Simulation summary

Formula, Space group, System, Functional, Remark, Result, expt.
tetragonal Ca₃Al₂O₆ (C3A), I4/mmm, -, LAK, doubtful: it includes the strain energy of another functional's geometry, formation energy -3.28 eV per atom, Ca3Al2O6 (Pa-3): formation enthalpy -3561 kJ/mol (298 K)
triclinic H₃CdSI₃, P1, -, r2SCAN+D3(BJ), -, volume per atom 28.9 Å³/atom, -
monoclinic C₃H₅AuFN, P2₁/m, -, rVV10, -, computed lowest direct bandgap 3.604 eV, -
orthorhombic CuGe₂As₃, Imm2, -, mBEEF, doubtful: it includes the strain energy of another functional's geometry, formation energy -0.07 eV per atom, -
hexagonal SnZnS₂, P6₃mc, at the lattice parameters of SnZnSe₂, rev-vdW-DF2, -, electron band mass 0.45 m_0, -
cubic SrPtGa, P2₁3, -, PET-OMat-S (machine-learned potential), -, volume per atom 25.7 Å³/atom, -
tetragonal La₂Zn₅Al₃, P-4m2, P = 3 GPa, r²SCAN, -, unit-cell parameter a 4.294 angstrom; c-axis lattice parameter 10.41 angstrom; theoretical density 5.932 g/cc; mean distance to the closest neighbouring atom 2.657 angstrom; smallest first-neighbour distance of lanthanum 3.261 angstrom; first-shell La bond distance (max.) 3.425 angstrom, -
triclinic Cu₂C₃S₃, P-1, P = 3 GPa, SOGGA, -, density of electronic states g(E) within roughly 0.4 eV on either side of the Fermi level 0.214 states/eV per atom, -